Calculated properties

[r2SCAN + SOC] Mg3Pd (space group P63/mmc), r2SCAN structure: ballistic conductance per unit area across the (0001) plane = 0.759 ×10¹⁵ S/m², ballistic conductance per unit area across the (10-10) plane = 0.728 ×10¹⁵ S/m², ballistic conductance per unit area across the (11-20) plane = 0.708 ×10¹⁵ S/m², ballistic conductance per unit area across the (10-11) plane = 0.759 ×10¹⁵ S/m²
[LAK] Mg2Ni3P (space group R-3m), crystal structure from r2SCAN: ballistic conductance per unit area across the (0001) plane = 1.00 ×10¹⁵ S/m², ballistic conductance per unit area across the (10-10) plane = 0.522 ×10¹⁵ S/m², ballistic conductance per unit area across the (11-20) plane = 0.505 ×10¹⁵ S/m², ballistic conductance per unit area across the (10-11) plane = 0.564 ×10¹⁵ S/m²
[DFT-PBEsol] Sc3NiC4 (space group Immm), r2SCAN-optimized geometry with lattice parameters a < b < c: ballistic conductance per unit area across the (001) plane = 0.177 ×10¹⁵ S/m², ballistic conductance per unit area across the (100) plane = 0.363 ×10¹⁵ S/m², ballistic conductance per unit area across the (010) plane = 0.350 ×10¹⁵ S/m², ballistic conductance per unit area across the (110) plane = 0.366 ×10¹⁵ S/m², ballistic conductance per unit area across the (101) plane = 0.359 ×10¹⁵ S/m², ballistic conductance per unit area across the (011) plane = 0.334 ×10¹⁵ S/m²
[hybrid DFT (HSE06)] Rh5Si3 (space group Pbam), r2SCAN structure, axes c < a < b: ballistic conductance per unit area across the (111) plane = 0.408 ×10¹⁵ S/m²
[LAK] La5Pb3As (space group P6_3/mcm), crystal structure from r2SCAN (remark: its Fermi surface is small, so slight doping could change this greatly): ballistic conductance per unit area across the (0001) plane = 0.0297 ×10¹⁵ S/m², ballistic conductance per unit area across the (10-10) plane = 0.0244 ×10¹⁵ S/m², ballistic conductance per unit area across the (11-20) plane = 0.0246 ×10¹⁵ S/m², ballistic conductance per unit area across the (10-11) plane = 0.0281 ×10¹⁵ S/m²
[hybrid DFT (HSE06)] Pd5GaP (space group P4/mmm), crystal structure from r2SCAN (remark: the lattice has imaginary phonons at 295 K in one or more functionals): ballistic conductance per unit area across the (001) plane = 0.227 ×10¹⁵ S/m², ballistic conductance per unit area across the (100) plane = 0.178 ×10¹⁵ S/m², ballistic conductance per unit area across the (110) plane = 0.186 ×10¹⁵ S/m², ballistic conductance per unit area across the (101) plane = 0.188 ×10¹⁵ S/m², ballistic conductance per unit area across the (111) plane = 0.184 ×10¹⁵ S/m²
[DFT (r2SCAN)] CaCu5-type YCu5 (remark: not checked against measurements): ballistic conductance per unit area across the (0001) plane = 0.981 ×10¹⁵ S/m², ballistic conductance per unit area across the (10-10) plane = 0.597 ×10¹⁵ S/m², ballistic conductance per unit area across the (11-20) plane = 0.629 ×10¹⁵ S/m², ballistic conductance per unit area across the (10-11) plane = 0.889 ×10¹⁵ S/m², direction-averaged specific Sharvin conductance = 0.782 ×10¹⁵ S/m²
[hybrid DFT (HSE06)] Li2IrIn (space group F-43m) (remark: not checked against measurements): ballistic conductance per unit area across the (001) plane = 0.679 ×10¹⁵ S/m², ballistic conductance per unit area across the (110) plane = 0.649 ×10¹⁵ S/m², ballistic conductance per unit area across the (111) plane = 0.648 ×10¹⁵ S/m², direction-averaged specific Sharvin conductance = 0.662 ×10¹⁵ S/m²